DFT results

- Nb3S [C2], Se-for-S substitution, sublattice concentration 1/8: r2SCAN DOS within ~0.4 eV of E_F 0.591 states/eV per atom